Calculated properties

compound & theory & remark & result \\
\hline
CH$_{4}$ adsorbed on Ti$_{5}$Si$_{3}$(0001) exposing both Si and Ti atoms & rev-vdW-DF2 & the program warned about an electronic state & longest C-H bond length within the adsorbate 1.11 Å \\
AlH(N(CH$_{3}$)$_{2}$)2(ads) on RuAl(110) with Al/Ru surface termination & rev-vdW-DF2 & - & longest C-H bond length within the adsorbate 1.17 Å; Al-H bond length within the adsorbate 1.83 Å \\